DFT results

ZrTi2MoZn2 (Cmmm) was studied in r2SCAN, where its bulk modulus K equals 127 GPa. A (001) film of SrS (about 15 Å thick) was studied in HSEsol, where its theoretical minimum direct band gap equals 3.312 eV. Within PET-MAD-S 1.6 (machine-learned potential), substitutional copper on the gold site in Ca2AuAg (Fm-3m) (on 1 of 8 sublattice sites) is found to have a substitution energy E_sub of 1.65 eV. Within SevenNet-l3i5 (machine-learned potential), NiInSn (F-43m) is found to have a cell volume per atom of 20.3 A^3/atom. Within r2SCAN+rVV10, a neutral O vacancy in K2ScRuO6 (Fm-3m) (40-atom cell) is found to have a mean density of states in a window of roughly ±0.4 eV centred on E_F of 0.465 states/eV per atom. Substitutional nitrogen on the arsenic site (site 7 of 8) in In2GaBAs4 (Pm) (on 1 of 16 sublattice sites) was studied in r2SCAN, where its substitution energy E_sub equals 1.18 eV. Within HSE06+D3, an ultrathin sheet of TeAsI (P21/m) (N = 2 layers) is found to have an average nearest-neighbor distance ⟨d_NN⟩ of 2.801 Å, a vertical height h between the lowest and highest atoms of 10.95 Å and an average interlayer spacing of 7.095 Å. Cu3InO6 (Cmmm) was studied in HSE06, where its mean density of states in a window of roughly ±0.4 eV centred on E_F equals 0.004 states/eV per atom and its highest spin magnetic moment among all atomic sites equals 1.087 μ_B. Zr substituting for W in scheelite-type BaWO4 (I41/a) (1 in 8) was studied in HSE06, where its substitution energy E_sub equals 3.57 eV. Zr5S2 (P-1) was studied in HSE06, where its mean density of states in a window of roughly ±0.4 eV centred on E_F equals 0.511 states/eV per atom. Within DD-r2SCANH, ZnTa2SO5 (Amm2) (close pair) is found to have a theoretical max. energy gap near E_F of 2.779 eV and a theoretical energy gap between occupied and unoccupied states of 2.779 eV. Within ωB97X, neutral antisite aluminum on the indium sublattice in InAl3N4 (Cmmm) (32-site supercell) is found to have a theoretical max. energy gap near E_F of 9.419 eV and a theoretical energy gap between occupied and unoccupied states of 9.419 eV.